Sn2SiTeSe2S [Cm, #8] was studied in r2SCAN meta-GGA (remark: doubtful: the cell and its end members may not have kept one structure), where its energy of mixing ΔE_mix (reference states: Sn2SiSe3S and Sn2SiTe3S, both in space group Cm) equals -10.25 meV per atom.
Sn2SiTe2SeS [Cm, #8] was studied in r2SCAN meta-GGA (remark: doubtful: the cell and its end members may not have kept one structure), where its energy of mixing ΔE_mix (reference states: Sn2SiSe3S and Sn2SiTe3S, both in space group Cm) equals 19.05 meV per atom.